DFT results

According to PBEsol, a nickel atom occupying a copper lattice site (Ni_Cu) (site 1 of 3) in Cu3Ga3Se2Te4 (#5) (1 in 6) (remark: doubtful: the moment doesn't fit the electron count, so bands are partly filled on this k-mesh) has a net spin moment of the cell of 0.727 μB and a largest spin moment on one atom of 0.443 μB. According to r2SCAN+rVV10, neutral antisite molybdenum on the tellurium sublattice (Mo_Te) (next to 3 Mo) in WMo3S4Te4 (#25) (24-atom cell) has a net spin moment of the cell of 2 μB and a largest spin moment on one atom of 1.738 μB. According to r2SCAN+rVV10, a germanium atom occupying an aluminum lattice site (Ge_Al) in In5AlN5As (#156) (1 in 4) (remark: doubtful: the moment doesn't fit the electron count, so bands are partly filled on this k-mesh) has a net spin moment of the cell of 0.778 μB and a largest spin moment on one atom of 0.137 μB. At the r²SCAN level, a neutral vacant lanthanum site (Va_La) in LaFe2 (#227) (24-atom cell) (remark: doubtful) shows a net spin moment of the cell of 33.85 μB. At the PBEsol level, a chlorine atom occupying an iodine lattice site (Cl_I) (site 1 of 2) in CsCrI3 (#60) (1 in 24) shows a net spin moment of the cell of 32 μB and a largest spin moment on one atom of 3.749 μB. At the r2SCAN+D3(BJ) level, a neutral Ge vacancy in Ti3GeO8 (P-4m2) (48-atom cell) shows a net spin moment of the cell of 4 μB and a largest spin moment on one atom of 0.778 μB. At the vdW-DF-cx level, neutral antisite phosphorus on the aluminum sublattice (P_Al) (next to 4 P) in Al5NP4 (#82) (30-atom cell) shows a net spin moment of the cell of 0.000 μB and a largest spin moment on one atom of 0.000 μB. At the PBEsol level, a neutral vacant strontium site (Va_Sr) in Rb2SrCaAs2 (#115) (24-atom cell) shows a net spin moment of the cell of 1.998 μB and a largest spin moment on one atom of 0.135 μB.